Computed values

Q: What does r2SCAN+U give for V2O3F (Amm2)?
A: The atomic volume is 10.4 Å³ per atom.